[PET-OMat-S+D3(BJ) (machine-learned potential)] rhombohedral WSTe [#160], ε_biax = +1% in the (0001) plane (remark: without LO-TO splitting): maximum zone-center phonon frequency (no LO-TO splitting) = 393 cm^-1
[PET-OMAD-S (machine-learned potential)] TaVN2 [P-6m2], -2% biaxial strain in the (0001) plane (remark: without LO-TO splitting): maximum zone-center phonon frequency (no LO-TO splitting) = 649 cm^-1
[PET-MAD-S 1.6 (machine-learned potential)] orthorhombic Al2SeS [#31] (remark: without LO-TO splitting): maximum zone-center phonon frequency (no LO-TO splitting) = 462 cm^-1
[SCC-DFTB (tight binding)] elemental silicon-XII (remark: without LO-TO splitting): maximum zone-center phonon frequency (no LO-TO splitting) = 484 cm^-1 [observed: Si (diamond, Fd-3m): highest zone-centre phonon 520.2 cm⁻¹ (single crystal, 298 K, Raman scattering)]
[PET-MAD-S 1.6 (machine-learned potential)] SnSiGe2 [Pmm2], at 2 GPa (remark: without LO-TO splitting): maximum zone-center phonon frequency (no LO-TO splitting) = 374 cm^-1
[PBEsol] trigonal HgCdTe2 [#156], at 2 GPa (remark: without LO-TO splitting): maximum zone-center phonon frequency (no LO-TO splitting) = 156 cm^-1
[PBE] monoclinic aluminium sulphide (Al2S3) [#9], in the Ga2S3 lattice (remark: without LO-TO splitting): maximum zone-center phonon frequency (no LO-TO splitting) = 488 cm^-1
[revPBE] tetragonal AlBP2 [#115] (remark: without LO-TO splitting): maximum zone-center phonon frequency (no LO-TO splitting) = 659 cm^-1